Within r2SCAN+rVV10, tetragonal ordered ZnSe0.25S0.75 (space group #121) is found to have a ρ of 4.51 g/cm3, a decomposition energy ΔEd (compound minus competing phases) of 6 meV per atom and a cohesive energy (E_coh) of 3.25 eV atom⁻¹.
Within r²SCAN, the (10-13) trigonal Fe3AlSi2 surface (space group #164) (spin-unpolarized) is found to have a work function φ of 4.76 eV.
orthorhombic MnCoB3 (space group #63) was studied in r²SCAN, where its ρ equals 6.31 g/cm3, its decomposition energy ΔEd (compound minus competing phases) equals 28 meV per atom, its cohesive energy (E_coh) equals 5.60 eV atom⁻¹ and its N(EF) equals 0.30 per eV per atom.
Within r²SCAN, DyFe6Ge6 (space group Cmcm) (remark: 4f moments left out) is found to have a net spin moment of 0.00 μB/atom.